Simulation summary

Crystal  Symmetry  System  Functional  Remark  Result
clean rutile GeO2(110)  -  ordered monolayer of the phosphonic acid C8H19O3P (R-PO(OH)2 → RPO3H* + H*, R = octyl, H* on a surface anion), molecules packed at 2.8 per nm², 1 to a cell  rev-vdW-DF2  not checked against measurements; sensitive to the slab's thickness  reaction energy per molecule relative to the uncoated surface and gas-phase molecules (negative = favorable) -3.53 eV; area-normalized reaction energy with respect to the uncoated substrate and the vapor (negative values favorable) -9.9 eV/nm²
bare wurtzite ZnO(10-10)  -  surface O atom (bonded to H and 3 Zn; level with the adsorbate-free surface's top heavy atom) beside reacted HBr (split into Br (on Zn) and H (on O)), coverage 0.75 per nm²  HSE06 ΔSCF on r2SCAN+rVV10 geometries  its lab check passed, but had no case like this; other products may be lower  O 1s binding energy (referenced to the vacuum level of the adsorbate-free surface, calibrated to one measured line) 537.52 eV; ΔBE(O 1s) vs. the substrate peak 2.15 eV
P42/nmc-phase ZrO2 (tetragonal)  -  -1% biaxial strain relative to the polar phase's (101) plane, lowest-energy orientation for this phase  r²SCAN  the same calculation in r2SCAN+rVV10 missed its lab check  energy relative to the polar orthorhombic Pca2_1 film 32.0 meV per formula unit
m-hafnium dioxide  -  F interstitial paired with a S atom occupying an O lattice site, charge 0, spin 1/2, on the O site with 3 Hf at a mean 2.08 Å, about C1 symmetry, nucleus: O with 4 Hf at 2.16 to 2.31 Å, 2.94 Å from the atom with the most spin  PBEsol on HSE06 geometries  this charge is never the stable one; the sign means little, as η is near 1  eQV_zz/h at the ¹⁷O nucleus 0.67 MHz
wurtzite indium(III) nitride  #186  Si atom occupying an In lattice site, charge state +1, free-carrier scattering neglected, defect concentration 1 × 10²⁰ cm⁻³, directionally averaged  r2SCAN + T-matrix and Boltzmann transport  this method missed its lab check on dopants that give free carriers; the defect's scattering is probably a little low  kL (T = 300 K, boundary scattering length 20 nm) 9.45 W/mK; kL (T = 300 K, boundary scattering length 100 nm) 20.0 W/mK; kL (T = 300 K, boundary scattering length 1000 nm) 37.8 W/mK
wurtzite aluminum nitride  #186  H interstitial paired with a Ge atom occupying an Al lattice site, +1 charge state, S = 1/2, symmetry close to Cs  r2SCAN on HSE06 geometries  this charge is never the stable one  total spin-up minus spin-down population of the Al atoms 0.07 electrons; total spin-up minus spin-down population of the Ge atoms 0.00 electrons; total spin-up minus spin-down population of the H atoms 0.53 electrons; total spin-up minus spin-down population of the N atoms 0.40 electrons
CuZn  Pm-3m  in tension along [111], other stresses relaxed  r²SCAN  -  minimum acoustic wave modulus ρv_min² (2.5% strain in tension) 1.8 GPa
adsorbed Si2Cl6 on the clean p(2×2)-reconstructed Si0.5Ge0.5(100) surface with buckled dimers  -  molecular adsorption, coverage 0.82 nm⁻²  r2SCAN+rVV10  one random arrangement of the alloy; at best metastable, as a reacted form is lower in r2SCAN+rVV10  sum of the net atomic Bader charges over the adsorbate -0.70 e; vacuum level shift upon adsorption 0.42 eV
α-In2Se3-type AlGaTe3 QL, atomic order Te-Al-Te-Ga-Te (bottom first)  -  relaxed from polar initial positions, fourfold metal on the lower side, sixfold on the upper  GGA-PBEsol  not checked against measurements; rough, as the gap is nearly or fully closed; the polar form is unstable; another form is lower than the polar one  valence band edge referenced to the upper vacuum level -5.130 eV; CBM vs. vacuum (top surface) -5.010 eV
SiO2/4H-SiC structure (polar faces) after nitridation  -  Si atom (bonded to 3 O at 1.61 to 1.63 Å and 1 Si at 2.36 Å; 1.2 Å from the defect's centre; 4.2 Å into the amorphous SiO2 from the interface at the C face (000-1) of 4H-SiC) at an O vacancy (charge 0; 3.4 Å into the amorphous SiO2 from the interface at the C face (000-1) of 4H-SiC) in a stack  r2SCAN ΔSCF on HSE06 geometries  atoms' shifts narrowly missed their lab check; one small model of the interface; the frozen core made Si's shifts 12% too large in test molecules  Si 2p chemical shift relative to the same atom in the absence of the defect -0.55 eV
pristine Mo(110)  -  band of the C-H stretch of CH3 bonded to three Mo (the 3rd highest in wavenumber of 3 such; one mode per cell) at the reacting site after the step InMe3 → InMe2* + Me*, slab model with a cell area of 1.1 nm²  r2SCAN+rVV10  the product may have lower forms  average bond length for the stretching mode 1.128 Å; interatomic force constant along the bond axis, from the Cartesian Hessian 21.3 eV/Å²
the second transition state in the aqueous cleavage of the Si-N bond of Si(OSiH3)(NH2)2-NHSiH3 (a cluster model of silicon oxynitride) by H2F3⁻  -  3 further explicit waters, etchant at 1 mol/L, associative path; at this point: H transfer  ωB97M-V/SMD//B3LYP-D4  -  WBI(Si–N_leaving) 0.80; IAO-derived charge of the silicon center 1.81 e; leaving-nitrogen IAO charge -1.18 e
cubic yttrium(III) oxide  #206  H interstitial paired with an Al atom occupying an Y lattice site, charge 0, spin 1/2, on the Y site with 6 O at a mean 2.28 Å, about C1 symmetry, nucleus: O with 4 Y at 2.23 to 2.31 Å and 1 H at 2.49 Å, 2.49 Å from the atom with the most spin  HSE  this charge is never the stable one  isotropic ¹⁷O hyperfine constant A_iso -10.4 MHz; anisotropic ¹⁷O hyperfine coupling constant b (A∥ = a + 2b) -5.82 MHz; eQV_zz/h at the ¹⁷O nucleus -0.52 MHz; electric field gradient asymmetry parameter 0.86; atomic spin population (Voronoi partitioning) 0.032 electrons; atomic s spin population ρs (PAW sphere) 0.001 electrons
TiAlN2  #141  I interstitial, another low-energy site, I kicks out an N and takes its site, I next to 3 Al, 3 Ti and 11 N, host N displaced off lattice sites, 0.10 Å from the nearest ideal N site  r²SCAN  rough, from a coarse k-mesh  Ω_rel 34.6 Å3
loss of H⁺ from the neutral complex [Fe(C10H13N2O8)(H2O)] to give [Fe(C10H12N2O8)(H2O)]⁻ in water  -  ligand, in any protonation state: ethylenediaminetetraacetate  ωB97M-V/SMD//B3LYP-D4 with 12 explicit outer waters  this method missed its lab check; the method's mean absolute error on like measurements is 1.6 log units  pK_a at 25 °C -0.1; ΔrG° at 25 °C -0.5 kJ mol⁻¹
tetragonal strontium titanium oxide  -  H interstitial paired with an Al atom occupying a Ti lattice site, charge +1, spin 1/2, about C1 symmetry, nucleus: O with 2 Ti at 1.93 to 2.00 Å and 2 Sr at 2.65 to 2.66 Å, 2.8 Å from the atom with the most spin  HSE  some of the distortion may be the host's own  p-orbital spin population in the atom's PAW sphere 0.031 electrons